Ni15VSi8O32 (R-3m) | r2SCAN+U | modulus of rigidity (G): 109 GPa | Young's modulus: 282 GPa
monoclinic K2Hf2O5 (C2/m) | r2SCAN | modulus of rigidity (G): 22 GPa | Young's modulus: 58 GPa
rhombohedral PdAg (R-3m) | r2SCAN | modulus of rigidity (G): 46 GPa | Young's modulus: 125 GPa
AgCuSe (C2/m) | r2SCAN | modulus of rigidity (G): 10 GPa | Young's modulus: 27 GPa
MoMn2FeSn8 (P422) | r2SCAN | modulus of rigidity (G): 46 GPa | Young's modulus: 113 GPa
cubic HfNi4Zn (F-43m) | r2SCAN | modulus of rigidity (G): 82 GPa | Young's modulus: 215 GPa
hexagonal Cs2Mo3Re3Sb3Se3 (P-6) | r2SCAN+rVV10 | modulus of rigidity (G): 17 GPa | Young's modulus: 44 GPa
orthorhombic Na2Ge2O5 (sodium digermanate) (Pbca) | r2SCAN | modulus of rigidity (G): 28 GPa | Young's modulus: 69 GPa
PtTi5O12 (P-421m) | r2SCAN+U | modulus of rigidity (G): 109 GPa | Young's modulus: 284 GPa
tetragonal Ti4TaN5 (I4/m) | r2SCAN | modulus of rigidity (G): 195 GPa | Young's modulus: 482 GPa
Cd6Si2As5I5 (C2) | r2SCAN+rVV10 | modulus of rigidity (G): 16 GPa | Young's modulus: 42 GPa
orthorhombic Sr5NiPt2Zn2 (Cmcm) | r2SCAN | modulus of rigidity (G): 19 GPa | Young's modulus: 48 GPa